Calculated properties

amorphous InGaZnO$_4$ quenched at 270 K/ps, O atom (bonded to 1 In and 3 Zn; 2.79 Å from the defect) at interstitial H (charge -1; as a hydroxyl; nearest metals Zn at 2.2 Å, Zn at 2.3 Å, In at 2.5 Å, In at 2.6 Å and In at 2.7 Å) by LAK on r²SCAN geometries (remark: such values missed their lab check; a learned potential made the glass; metals trap two of the electrons, and in HSE06 such forms are almost never as stable as charge +1; includes a lasting rearrangement of the glass) => quadrupole coupling C_Q of ¹⁷O 2.23 MHz